{"compound": "BH2N(CH3)2/W(110)", "method": "RPBE//rev-vdW-DF2", "remark": "the same calculation in rev-vdW-DF2 missed its lab check", "adsorption energy, with more negative values meaning stronger binding [eV]": -1.59, "ΔE_form (ref. BH3(g), NH3(g), CH4(g), H2(g)) [eV]": -0.88}
{"compound": "monolayer of SnSe isostructural with SnS", "system": "after relaxation of an initially polar structure", "method": "DFT (LDA)", "remark": "not checked against measurements; it has no polar well", "VB edge position relative to E_vac on the upper side [eV]": -4.282, "CBM energy referenced to the top-surface vacuum level [eV]": -3.684}
{"compound": "amorphous phase of In-Ga-Zn-O with 5:1:3 cation stoichiometry", "system": "O atom (neighbours Zn at 1.96 Å (which has 4 O), In at 2.04 Å (5 O), In at 2.15 Å (5 O), In at 2.41 Å (6 O)), undefected host, quenched structure no. 4", "method": "DFT-r2SCAN", "remark": "not checked against measurements; a learned potential made the glass", "O 1s BE shift (initial state only) vs. mean O BE of the defect-free film [eV]": 0.09}
{"compound": "the reaction MoF* + H* → Mo* + HF* on Mo(321)", "method": "harmonic transition-state theory on RPBE//rev-vdW-DF2", "log10 of the forward reaction rate per site in s⁻¹ at unit coverages and 200 °C": -10.7, "log10 of the forward reaction rate per site in s⁻¹ at unit coverages and 300 °C": -6.6, "log10 of the forward reaction rate per site in s⁻¹ at unit coverages and 400 °C": -3.6, "log10 of the reverse rate coefficient in s⁻¹ per surface site at 300 °C, for unit coverages of the reacting species": 10.9}
{"compound": "β-Mo2N(001) surface reaction MoO2(NH)Cl2(ad) + H(ad) → MoO2(NH)Cl(ad) + HCl(ad) (Mo/N termination)", "method": "RPBE//rev-vdW-DF2", "remark": "only an estimate, as no saddle converged", "activation energy E_a (reference: reactants adsorbed separately) [eV]": 1.91}
{"compound": "amorphous phase of In-Ga-Zn-O with 1:3:6 cation stoichiometry", "system": "O atom (neighbours Ga at 1.81 Å (which has 4 O), Zn at 2.03 Å (5 O), Zn at 2.03 Å (5 O), In at 2.49 Å (6 O)), pristine structure from quench run 4, 1 eV line broadening, absolute energy scale set by the measured peak of ZnO", "method": "LAK with a full core hole on r2SCAN geometries", "remark": "such values missed their lab check; a learned potential made the glass", "O K-edge absorption onset at a cross section of 0.25 Mb [eV]": 532.08, "center of mass of the O K-edge XAS spectrum between 528 and 548 eV [eV]": 538.51, "O K-edge XAS peak position (1st of 2 peaks) [eV]": 533.9, "O K-edge photoabsorption peak location (no. 2 of 2) [eV]": 539.7}
{"compound": "the gas-phase dissociative ionization e⁻ + SeO2Br → SeO2 + Br⁺ + 2 e⁻", "method": "CCSD(T)//ωB97X-D3(BJ)", "remark": "not checked against measurements", "thermochemical threshold at 0 K [eV]": 11.69}
{"compound": "reaction Ru(EtCp)(dmpd)* → Ru(dmpd)* + (EtCp)* on Ru(10-15)", "system": "dmpd: 2,4-dimethylpentadienyl", "method": "RPBE//rev-vdW-DF2", "remark": "this method puts whole depositions too far uphill", "ΔE_rxn (species adsorbed separately) [eV]": -1.40}
{"compound": "pre-reaction complex of the gas-phase oxidative addition Ru(CO)4 + SiH2Cl2 → RuH(SiHCl2)(CO)4", "system": "2S+1 = 1", "method": "ωB97X-D3(BJ)", "distance between the Si and H atoms whose bond is broken in the reaction [angstrom]": 1.47, "MBO of the Si–H bond that breaks in the reaction": 0.95, "ruthenium–silicon distance for the bond that the reaction forms [angstrom]": 3.44, "Mayer bond order of the Ru–Si bond formed in the reaction": 0.04, "ruthenium–hydrogen distance for the bond that the reaction forms [angstrom]": 3.43, "Mayer bond order of the Ru–H bond formed in the reaction": 0.00}
{"compound": "amorphous MoO3 surface bearing 4.1 OH groups per square nanometer, a model of the native oxide on Mo metal", "system": "reaction [C2H3O2]* + HfCl4 → Cl* + [C2H3O2]HfCl3* at a full inhibitor layer of acetic acid (bound by AcOH + OH* → C2H3O2* + H2O; 4.1 per nm²), 1.46 nm² supercell, gas pressure 10 Pa", "method": "transition-state theory on r2SCAN+rVV10", "remark": "not checked against measurements; a lower path may exist; a structure isn't fully relaxed; a surface atom is drawn up, over an unknown barrier; from a constrained structure, not a true saddle; in the adsorbed product the ligand only bridges to the surface; one patch of a glass that a learned potential made; other bonds change too; the reference layer relaxed to a lower form; with estimated vibrations", "log10 of the reverse rate constant in s⁻¹ at 250 °C": 6.0}
{"compound": "gas-phase reaction AuBr → Au + Br", "method": "CCSD(T)//PBE0-D3(BJ)", "remark": "not checked against measurements", "bond dissociation enthalpy at 298 K [kJ/mol]": 251.3}
{"compound": "m-HfO2(001) on a-SiO2", "system": "O atom (bonded to 1 H at 0.97 Å and 2 Hf at 2.06 to 2.17 Å; bonded to the added H; 0.5 Å into the monoclinic HfO2 from the interface) at an O vacancy with added 2 H (charge +4; 0.9 Å into the amorphous SiO2 from the interface) in a stack", "method": "PBEsol ΔSCF on HSE06 geometries", "remark": "atoms' shifts narrowly missed their lab check; one small model of the interface; includes a wider rearrangement of the stack; atoms move off their sites; the passivant doesn't stay bonded at the defect; the defect has rebonded away from its first site", "O 1s core-level shift relative to the mean binding energy inside the defect-free monoclinic HfO2 [eV]": 2.64, "initial-state O 1s binding-energy shift with respect to the mean peak position inside the monoclinic HfO2 without the defect [eV]": 1.71, "core-hole screening contribution to the O 1s binding energy shift, referenced to the average over interior sites of defect-free m-HfO2 [eV]": 0.93}